At the r2SCAN+rVV10 level, the pristine monoclinic ZrO2(-111) slab after adding 1.5 HCl per nm² as adsorbate (1.33 nm² cell) shows a surface-modification-induced change in vacuum level relative to the electrostatic potential at the slab center of 0.17 eV.
According to RPBE//r2SCAN+rVV10, β-Si3N4(0001) with 6.0 OH and 6.0 NH per nm², in which Br has replaced 2.0 OH per nm² (1.50 nm² cell) (remark: the starting surface has a lower form) has a surface-modification-induced change in vacuum level relative to the electrostatic potential at the slab center of -0.10 eV.
According to rev-vdW-DF2//r2SCAN+rVV10, the clean InP(110) surface after uptake of 2.7 N atoms/nm² (1.47 nm² cell) (remark: a rebuilt layer, which a real surface needn't reach; r2SCAN+rVV10 missed its lab check on level shifts) has a surface-modification-induced change in vacuum level relative to the electrostatic potential at the slab center of -0.29 eV.
At the RPBE//r2SCAN+rVV10 level, the clean In0.5Ga0.5As(110) surface after uptake of 8.2 Cl atoms/nm² (1.46 nm² cell) (remark: a rebuilt layer, which a real surface needn't reach; r2SCAN+rVV10 missed its lab check on level shifts; the alloy is an ordered stand-in) shows a surface-modification-induced change in vacuum level relative to the electrostatic potential at the slab center of 1.21 eV.
According to r2SCAN+rVV10, a rearranged form of fluorinated wurtzite ZnO(10-10), with F, after adsorbing 1.5 HF per nm² (1.34 nm² cell) (remark: a rebuilt layer, which a real surface needn't reach) has a surface-modification-induced change in vacuum level relative to the electrostatic potential at the slab center of -0.25 eV.
According to RPBE//r2SCAN+rVV10, tetragonal SrTiO3(001) with SrO termination, initially bare, after exchange of 7.4 O/nm², each for 2 Cl (1.21 nm² cell) (remark: a rebuilt layer, which a real surface needn't reach) has a surface-modification-induced change in vacuum level relative to the electrostatic potential at the slab center of 4.18 eV.
According to rev-vdW-DF2//r2SCAN+rVV10, initially bare diamond(100), with symmetric dimers (2×1), after adsorbing 7.9 HCl per nm² (1.01 nm² cell) (remark: r2SCAN+rVV10 missed its lab check on level shifts; r2SCAN+rVV10's magnetism here may be an artefact) has a surface-modification-induced change in vacuum level relative to the electrostatic potential at the slab center of -0.56 eV.
At the HSE06//r2SCAN+rVV10 level, α-quartz SiO2(0001), first with 9.7 F per nm², then with 0.7 HF per nm² adsorbed on top (1.44 nm² cell) (remark: a rebuilt layer, which a real surface needn't reach) shows a surface-modification-induced change in vacuum level relative to the electrostatic potential at the slab center of -0.05 eV.
According to RPBE//r2SCAN+rVV10, rearranged fluorinated hex-La2O3(0001) carrying F and 5.0 adsorbed HF per nm² (1.20 nm² cell) (remark: a rebuilt layer, which a real surface needn't reach) has a surface-modification-induced change in vacuum level relative to the electrostatic potential at the slab center of -0.53 eV.
According to HSE06//r2SCAN+rVV10, Ge(100)-(2×1) with mixed OH/H termination (one OH and one H on every dimer, all OH on a common side of the row) in which 0.8 OH/nm² have been swapped for F (1.28 nm² cell) (remark: r2SCAN+rVV10 missed its lab check on level shifts) has a surface-modification-induced change in vacuum level relative to the electrostatic potential at the slab center of 0.27 eV.
At the HSE06//r2SCAN+rVV10 level, initially bare Si(100), with buckled dimers (p(2×2)), after adsorbing 10.2 S per nm² (1.18 nm² cell) (remark: a rebuilt layer, which a real surface needn't reach; r2SCAN+rVV10 missed its lab check on level shifts) shows a surface-modification-induced change in vacuum level relative to the electrostatic potential at the slab center of 0.81 eV.
According to HSE06//r2SCAN+rVV10, TiO2(001) (anatase, initially bare) after HCl adsorption to a surface coverage of 0.8 per square nanometer (1.28 nm² cell) (remark: a rebuilt layer, which a real surface needn't reach; the starting surface has a lower form) has a surface-modification-induced change in vacuum level relative to the electrostatic potential at the slab center of 0.57 eV.
At the r2SCAN+rVV10 level, the (0001) face of 4H-SiC with one H on each top Si atom, after adsorbing 6.1 HF units per nm² (0.98 nm² cell) (remark: a rebuilt layer, which a real surface needn't reach; on the hexagonally stacked one of this polytype's two terraces; this method missed its lab check on level shifts) shows a surface-modification-induced change in vacuum level relative to the electrostatic potential at the slab center of 0.60 eV.
According to rev-vdW-DF2//r2SCAN+rVV10, structurally rearranged fluorine-bearing amorphous Al2O3 that has adsorbed 5.4 HF molecules per square nanometer (1.11 nm² cell) (remark: a rebuilt layer, which a real surface needn't reach; one patch of a glass that a learned potential made) has a surface-modification-induced change in vacuum level relative to the electrostatic potential at the slab center of -1.05 eV.
According to r2SCAN+rVV10, initially bare α-MoO3(010), after replacing 1.5 O per nm² by 2 Cl each (1.29 nm² cell) (remark: a rebuilt layer, which a real surface needn't reach; the slab may be too thin) has a surface-modification-induced change in vacuum level relative to the electrostatic potential at the slab center of -0.43 eV.
At the rev-vdW-DF2//r2SCAN+rVV10 level, GaN(10-10) with 1.0 × 10¹⁴ NH2 cm⁻² replaced by Cl, starting from one NH2 per top Ga and one H per top N (0.99 nm² cell) shows a surface-modification-induced change in vacuum level relative to the electrostatic potential at the slab center of 0.40 eV.
According to RPBE//r2SCAN+rVV10, initially bare GaAs(110), after adsorbing 2.2 HBr per nm² (1.35 nm² cell) (remark: r2SCAN+rVV10 missed its lab check on level shifts) has a surface-modification-induced change in vacuum level relative to the electrostatic potential at the slab center of 0.64 eV.